Compound, Symmetry, Case, Theory, Remark, Surface energy γ [J/m²]
tetragonal LaTaO₄(001) surface, "I4₁/a, #88", 11.5 Å thin film, r2SCAN meta-GGA, -, 0.8
orthorhombic Zr₂PtSi₂Ge(100) surface, "Pmn2₁, #31", 6.0 Å thin film, r2SCAN+SOC, doubtful: it includes the strain energy of another functional's geometry, 1.6
monoclinic Ag₂GaAl₆(100) surface, "C2/m, #12", 8.5 Å thin film, WC, doubtful: it includes the strain energy of another functional's geometry, 1.0
orthorhombic Ti₂ZnO(001) surface, "Cmcm, #63", 6.2 Å thin film, MACE-MPA-0 (machine-learned potential), -, 1.3
AuGaTe3, P-1, "(010) surface, 6.4 Å film", BLYP, doubtful: it includes the strain energy of another functional's geometry, 0.0
triclinic Ca₂CrN₃(100) surface, "P1̄, #2", 14.1 Å thin film, HSE06 hybrid DFT, -, 1.1
rhombohedral InSnBr₃(0001) surface, "R3̄, #148", 14.2 Å thin film, WC, doubtful: it includes the strain energy of another functional's geometry, 0.1
trigonal Ag₅Cu₄(101̄0) surface, "P31m, #157", 12.4 Å thin film, HSE06 hybrid DFT, doubtful: it includes the strain energy of another functional's geometry, 1.0
trigonal MgGeSb₂(112̄0) surface, "P3m1, #156", 4.4 Å thin film, PET-OMAD-S (machine-learned potential), -, 0.3
CaNiGa2, Cmcm, "(001) surface, 17.2 Å film", MACE-MPA-0 (machine-learned potential), -, 1.1
trigonal RuRhCoAl(112̄0) surface, "P3m1, #156", 5.4 Å thin film, PET-OMat-S (machine-learned potential), -, 2.1
orthorhombic LaPtGe₂(001) surface, "Cmcm, #63", 6.6 Å thin film, r2SCAN meta-GGA, -, 1.1